Computed values

Formula	System	Method	Zn-Se distance (bond to the leaving group) [Å]	Magnitude of the imaginary frequency [cm-1]
second transition state of Zn-Se bond breaking during aqueous etching of ZnSe with HBr (modeled by the Zn(OH)(H2O)2-SeH cluster)	3 further explicit waters, etchant at 1 mol/L, its parts already together, a path on which the metal first binds the new group; at this point: Zn-Se breaks	B3LYP-D4/C-PCM	3.212	61